Calculated properties

Calculations on the extrinsic stacking fault on (111) in GaSb in F-43m (repeated every 57 Å) with TASK on r²SCAN geometries (remark: not checked against measurements; a shift away from the gap comes only from the repetition) yield a calculated band gap narrowing of 0.007 eV, a valence band edge relative to the perfect crystal's of 0.017 eV and a conduction band edge relative to the perfect crystal's of 0.011 eV. With B2GP-PLYP-D3(BJ)//ωB97X-D3(BJ), we obtain for the gas-phase dissociative ionization e⁻ + WCp(CO)2 → WCp(CO)⁺ + CO + 2 e⁻ (remark: not checked against measurements; a ground state's spin is unsure) a thermochemical threshold energy at 0 K of 8.99 eV. Calculations on La on Hf's site next to a vacancy of O in monoclinic HfO2 in P21/c (on the O site with 3 Hf neighbours at a mean 2.08 Å, net spin 0 μB at charge -1 and 1 μB at charge -2) with HISS yield a mass-weighted displacement ΔQ between the charge states (-1/-2) of 2.14 amu^½ Å and a largest displacement of an atom between the charge states (-1/-2) of 0.10 Å. Calculations on Pca21-phase HfO₂ in which Ce fills adjacent cation planes normal to a in turn, on 12.5% of the cation sites (supercell of Hf₂₈Ce₄O₆₄, σij = 0 for all components) with r²SCAN+rVV10 (remark: not checked against measurements) yield a mean optical permittivity of 5.03. Calculations on the vacancy-Cl pair (VAl–ClO) in α-Al₂O₃ (charge +1, spin 1/2, about C1 symmetry, nucleus: Al with 6 O at 1.82 to 2.01 Å, 1.88 Å from the atom with the most spin) with r²SCAN on HSE06 geometries (remark: the ground state is unsure) yield a quadrupole coupling eQVzz/h of ²⁷Al of -2.43 MHz and a net spin on the atom (in its Voronoi cell) of -0.002 electrons. With PBEsol ΔSCF on r²SCAN+rVV10 geometries, we obtain for a W atom (in Cl3OW; bonded to O and 3 Cl, and to Si of the surface) of reacted WOCl4 (split into Cl3OW (on Ni and Si) and Cl (on Si)) on bare NiSi(010), in the setting Pnma, whose b is the shortest axis (coverage 0.89 per nm²) (remark: not checked against measurements; the thin slab distorts; the surface is metastable, as it has a lower form; other products may be lower; less sure for a transition metal in a compound) a core-level W 4f7/2 binding-energy shift (relative to W bonded to O and 4 Cl in gaseous WOCl4, after adding the adsorbate-free surface's work function) of -5.53 eV. With r²SCAN+rVV10, we obtain for polar orthorhombic (Pca21) HfO2 with Ca on 9.38% of the cation sites and compensating vacancies on 4.69% of the O sites (stress-free, one quasi-random Hf29Ca3O61 cell) (remark: the polar phase is strongly distorted; a more distorted form of the stress-free polar phase is lower) a density of 9.713 g/cm³ and an effective polar phonon frequency of 267 cm-1. With PBEsol on HSE06 geometries, we obtain for the vacancy-C pair (VN–CN) in β-Si₃N₄ (+1 charge state, spin-1/2, at N sites with 3 and 3 Si neighbors at average distances of 1.74 and 1.74 Å respectively, near-C1 symmetry) (remark: this charge is never the stable one) a net spin on all the C atoms of 0.70 electrons, a net spin on all the N atoms of 0.25 electrons and a net spin on all the Si atoms of 0.06 electrons.